- monoclinic GaScSb2SeTe5 (Pm): r2SCAN conduction-band effective mass 0.42 m₀
- monoclinic Sn2GeN4 (P21/m): mBJ conduction-band effective mass 0.21 m₀
- CsZnBAsPO8 (P1): LDA conduction-band effective mass 0.61 m₀
- Y2Sc2HfZrO10 (Cm): PBE (remark: doubtful) conduction-band effective mass 2.43 m₀
- rhombohedral BiSbSe2Te (R3m), 2D sheet, layer number N = 1: RPBE+D3 conduction-band effective mass 0.10 m₀
- rhombohedral YScInAlO6 (R3): LDA conduction-band effective mass 0.46 m₀
- orthorhombic GeS (Pnma), sheet, 1 layer: r2SCAN+rVV10 (remark: doubtful) conduction-band effective mass 0.26 m₀
- SiO2 (P6222): TASK conduction-band effective mass 0.54 m₀; vs experiment: SiO2 (amorphous): electron mass = 0.5 m_e (film, tunnelling effective mass, thermally grown thin oxide, Fowler-Nordheim tunnelling)